Simulation summary

Task: estimate the ωB97M-V//r2SCAN+rVV10 result for O3 adsorbed on amorphous SiO2 with 4.1 OH per nm² (coverage 0.69 per nm², intact) (remark: the same calculation in r2SCAN+rVV10 missed its lab check; one small patch, and a learned potential made the glass; the surface is metastable, as it has a lower form).
Answer: electronic adsorption energy ΔE_ads, exothermic negative -0.35 eV